compound & symmetry & functional & result & measured \\
\hline
PdSnTe$_3$ & R$\bar{3}$m & r2SCAN+rVV10 & D$_{calc}$ 7.32 g/cc; energy relative to competing phases 11 meV/atom & - \\
Ni6GaGe2Sb & Pmc21 & DFT (r2SCAN) & D$_{calc}$ 8.69 g/cc; atomization energy per atom 4.37 eV per atom; density of states at the Fermi level 0.559 per eV per atom & - \\
CuTa$_{12}$Mo$_{11}$O$_{48}$ & Fmmm & r2SCAN+U & D$_{calc}$ 7.85 g/cc; energy relative to competing phases 41 meV/atom & - \\
MgTe2O5 & Pbcn & r2SCAN+rVV10 & D$_{calc}$ 5.21 g/cc; energy relative to competing phases 12 meV/atom; atomization energy per atom 4.29 eV per atom & - \\
rhombohedral LaAlO3 & R-3c & r2SCAN+rVV10 & D$_{calc}$ 6.57 g/cc; energy relative to competing phases -102 meV/atom; atomization energy per atom 6.99 eV per atom & density 6.532 g/cm³ (perovskite, from unit-cell volume) \\
Sc2Pt6B & Fm-3m & DFT (r2SCAN) & D$_{calc}$ 15.42 g/cc; atomization energy per atom 6.38 eV per atom; density of states at the Fermi level 0.901 per eV per atom & - \\
Zr5Sn2N4 & P-3m1 & DFT (r2SCAN) & D$_{calc}$ 7.19 g/cc; energy relative to competing phases 122 meV/atom; atomization energy per atom 6.34 eV per atom; density of states at the Fermi level 0.51 per eV per atom & - \\
KCu$_2$Si$_2$ & I4/mmm & DFT (r2SCAN) & D$_{calc}$ 4.23 g/cc; energy relative to competing phases 183 meV/atom; atomization energy per atom 3.52 eV per atom; density of states at the Fermi level 0.43 per eV per atom & - \\
ScTa$_2$C$_3$ & Immm & DFT (r2SCAN) & D$_{calc}$ 10.77 g/cc; energy relative to competing phases -10 meV/atom; atomization energy per atom 7.96 eV per atom; density of states at the Fermi level 0.23 per eV per atom & - \\
YCo$_4$Ga & Cmmm & DFT (r2SCAN) & D$_{calc}$ 7.53 g/cc; energy relative to competing phases 19 meV/atom; atomization energy per atom 4.55 eV per atom; density of states at the Fermi level 0.50 per eV per atom & - \\
WN$_2$ & P$\bar{6}$m2 & DFT (r2SCAN) & D$_{calc}$ 12.32 g/cc; energy relative to competing phases 108 meV/atom; atomization energy per atom 6.21 eV per atom & WN2 (phase not stated): density 7.7 g/cm³ (298 K) \\
Na$_{12}$Ce$_7$O$_{19}$(O$_2$) & P1 & DFT (r2SCAN) & D$_{calc}$ 4.58 g/cc; energy relative to competing phases 47 meV/atom; atomization energy per atom 5.15 eV per atom & - \\
Cu$_2$NiAl & P4mm & DFT (r2SCAN) & D$_{calc}$ 7.59 g/cc; energy relative to competing phases 57 meV/atom; atomization energy per atom 4.29 eV per atom; density of states at the Fermi level 0.35 per eV per atom & - \\
SrIrAs & P2$_1$3 & DFT (r2SCAN) & D$_{calc}$ 8.42 g/cc; energy relative to competing phases -28 meV/atom; atomization energy per atom 4.83 eV per atom; density of states at the Fermi level 0.21 per eV per atom & - \\
KSr$_2$VO$_5$ & I4/mcm & DFT (PBEsol) & D$_{calc}$ 4.20 g/cc; energy relative to competing phases 90 meV/atom & - \\
K$_3$YH$_6$ & P2$_1$/c & DFT (r2SCAN) & D$_{calc}$ 1.76 g/cc; energy relative to competing phases 99 meV/atom; atomization energy per atom 2.43 eV per atom & - \\
ThTe$_2$ & P$\bar{3}$m1 & r2SCAN+rVV10 & D$_{calc}$ 6.74 g/cc; energy relative to competing phases 79 meV/atom; atomization energy per atom 5.13 eV per atom & - \\
NiAg6Au17 & P-62m & DFT (r2SCAN) & D$_{calc}$ 16.30 g/cc; energy relative to competing phases 36 meV/atom; atomization energy per atom 3.36 eV per atom; density of states at the Fermi level 0.32 per eV per atom & - \\
Pd$_2$RhTe$_2$Se & Pnma & DFT (PBEsol) & D$_{calc}$ 9.19 g/cc; energy relative to competing phases 93 meV/atom; density of states at the Fermi level 0.64 per eV per atom & - \\
Ag$_2$CrGe$_8$Te$_{11}$ & P1 & DFT (r2SCAN) & D$_{calc}$ 6.44 g/cc; energy relative to competing phases 69 meV/atom; atomization energy per atom 3.02 eV per atom; density of states at the Fermi level 0.28 per eV per atom & - \\
Sc$_6$Al$_4$N$_3$ & Cmcm & DFT (r2SCAN) & D$_{calc}$ 3.46 g/cc; energy relative to competing phases 109 meV/atom; atomization energy per atom 5.25 eV per atom; density of states at the Fermi level 0.40 per eV per atom & - \\
Ni$_2$VSn & Cmcm & DFT (r2SCAN) & D$_{calc}$ 7.63 g/cc; atomization energy per atom 4.36 eV per atom; density of states at the Fermi level 0.511 per eV per atom & - \\
C14 Laves phase KAu2 & P63/mmc & DFT (r2SCAN) & D$_{calc}$ 10.51 g/cc; energy relative to competing phases -1 meV/atom; atomization energy per atom 2.90 eV per atom; density of states at the Fermi level 0.23 per eV per atom & - \\
KNaBi$_2$Se$_4$ & P2/m & r2SCAN+rVV10 & D$_{calc}$ 5.82 g/cc; energy relative to competing phases 14 meV/atom; atomization energy per atom 3.12 eV per atom & - \\